PBEsol gives Rb$_3$K$_3$TeS$_2$Se$_3$ (R3) a volume per atom of 35.6 Å^3/atom.